Simulation summary

When tetrakis(dimethylamido)hafnium adsorbed on a full inhibitor layer of 1,2,4-triazole (bound by triazole + NH2* → C2H2N3* + NH3; 3.4 per nm²), less one molecule per cell, on NH2/NH-terminated amorphous Si3N4 (4.3 NH2/nm², 4.3 NH/nm²) (1.16 nm² cell) is calculated with transition-state theory on r2SCAN+rVV10 (remark: not checked against measurements; one patch of a glass that a learned potential made; the slab has a lower form; with estimated vibrations), the Arrhenius E_des for intact molecular desorption at 250 °C is 1.28 eV, the log10 of the pre-exponential factor for molecular desorption in s⁻¹ at 250 °C is 22.4, the log10 of the rate constant for non-dissociative desorption in s⁻¹ at 150 °C is 7.1, the log10 of the rate constant for non-dissociative desorption in s⁻¹ at 250 °C is 10.0 and the log10 of the rate constant for non-dissociative desorption in s⁻¹ at 350 °C is 12.0.

We ran HSE06 on r2SCAN geometries on a Zn atom (bonded to 4 O; to 5 O without the defect; 3.99 Å from the defect) at an O vacancy (charge +2; the missing O was bonded to 4 Zn; nearest metals Zn at 1.9 Å, Zn at 2.4 Å, Zn at 2.7 Å, Zn at 2.8 Å and Ga at 3.1 Å) in amorphous Ga-Zn oxide (Ga:Zn = 1:5) (remark: such values missed their lab check; a learned potential made the glass; includes a lasting rearrangement of the glass; the sign means little, as η is near 1) and found that its ⁶⁷Zn NQCC (C_Q) is 21.0 MHz.

We ran DFT (r2SCAN) on a Zn atom (bonded to 4 O; 3.41 Å from the defect) at interstitial H (charge -1; as H on metal; nearest metals In at 1.7 Å, Zn at 2.8 Å, In at 3.1 Å, Ga at 3.2 Å and Ga at 3.2 Å) in non-crystalline In–Ga–Zn oxide with [In]:[Ga]:[Zn] = 3:2:1 (remark: such values missed their lab check; a learned potential made the glass; usually not the lowest form at this charge) and found that its ⁶⁷Zn NQCC (C_Q) is 22.4 MHz and its electric field gradient asymmetry parameter is 0.55.

We ran r2SCAN on rescaled PBEsol geometries on a freestanding 0.8-nm-thick (111)-oriented thin film of Co (space group Fm-3m) (4 atomic layers) (remark: a lower magnetic state may have been missed) and found that its max. site magnetic moment is 1.90 μB, its minimum atomic magnetic moment m_min (negative when opposite to the largest moment) is 1.88 μB and its net total of the atom-resolved magnetic moments (4-atom cell) is 7.56 μB.